DFT (r2SCAN) gives hexagonal BaMnS3 in P6_3/mmc, hexagonal a first-neighbor distance r(Mn–S) of 2.34 Å and a first-neighbor distance r(Ba–S) of 3.35 Å. DFT (r2SCAN) predicts that monoclinic Ca2Ir2Sb in C2/c, monoclinic has a closest Ir–Ir contact distance of 2.52 Å, a first-neighbor distance r(Ir–Sb) of 2.65 Å and a first-neighbor distance r(Ca–Ir) of 3.07 Å. r2SCAN+rVV10 predicts that C14H8Cl4N2OS in P-1 has a first-neighbor distance r(H–N) of 1.02 Å, a first-neighbor distance r(C–H) of 1.08 Å, a first-neighbor distance r(C–O) of 1.22 Å, a first-neighbor distance r(C–N) of 1.34 Å, a closest C–C contact distance of 1.38 Å and a first-neighbor distance r(C–S) of 1.68 Å. r2SCAN+rVV10 gives monoclinic C12H8Cl2FeN4 in P2_1/c, monoclinic a first-neighbor distance r(C–H) of 1.08 Å, a first-neighbor distance r(C–N) of 1.16 Å, a closest C–C contact distance of 1.39 Å, a first-neighbor distance r(Fe–N) of 2.14 Å and a first-neighbor distance r(Fe–Cl) of 2.44 Å. r2SCAN+rVV10 gives monoclinic C2H5O3Re in P2_1/c, monoclinic a first-neighbor distance r(H–C) of 1.09 Å and a first-neighbor distance r(Re–O) of 1.70 Å. DFT (r2SCAN) predicts that monoclinic LaTiO3Br in C2/m, monoclinic has a first-neighbor distance r(Ti–O) of 1.86 Å, a first-neighbor distance r(La–O) of 2.28 Å and a first-neighbor distance r(La–Br) of 3.14 Å. r2SCAN+U gives monoclinic CeCr4Am3O12 in Pm, monoclinic a first-neighbor distance r(Cr–O) of 1.97 Å, a first-neighbor distance r(Am–O) of 2.35 Å and a first-neighbor distance r(Ce–O) of 2.37 Å. DFT (r2SCAN) gives tetragonal InGa2 in I4/mmm, tetragonal a closest Ga–Ga contact distance of 2.85 Å and a closest In–In contact distance of 3.16 Å. r2SCAN+rVV10 gives monoclinic NaPaBr4 in C2/m, monoclinic a first-neighbor distance r(Pa–Br) of 2.85 Å and a first-neighbor distance r(Na–Br) of 2.89 Å. r2SCAN+U predicts that orthorhombic NbWO4 in Cmmm, orthorhombic has a first-neighbor distance r(Nb–O) of 1.96 Å and a first-neighbor distance r(W–O) of 2.11 Å. r2SCAN+U predicts that monoclinic Ba3CoMn2O9 in C2/m, monoclinic has a first-neighbor distance r(Co–O) of 1.86 Å, a first-neighbor distance r(Mn–O) of 1.90 Å and a first-neighbor distance r(Ba–O) of 2.83 Å. DFT (r2SCAN) gives MgHfBi in P4/nmm a first-neighbor distance r(Mg–Bi) of 3.00 Å and a closest Hf–Hf contact distance of 3.08 Å. DFT (r2SCAN) predicts that tetragonal WPd12Sn3 in P4/mmm, tetragonal has a closest Pd–Pd contact distance of 2.73 Å, a first-neighbor distance r(W–Pd) of 2.73 Å and a first-neighbor distance r(Pd–Sn) of 2.78 Å. DFT (r2SCAN) gives cubic Na4BaPd3F12 in Im-3, cubic a first-neighbor distance r(Pd–F) of 2.00 Å, a first-neighbor distance r(Na–F) of 2.24 Å and a first-neighbor distance r(Ba–F) of 2.87 Å. DFT (r2SCAN) predicts that Ti3Ta in Pmm2 has a first-neighbor distance r(Ti–Ta) of 2.77 Å and a closest Ti–Ti contact distance of 2.78 Å. DFT (r2SCAN) gives hexagonal SrRh6GeSb3 in P-6m2, hexagonal a first-neighbor distance r(Rh–Ge) of 2.55 Å, a first-neighbor distance r(Rh–Sb) of 2.61 Å and a first-neighbor distance r(Sr–Sb) of 3.19 Å.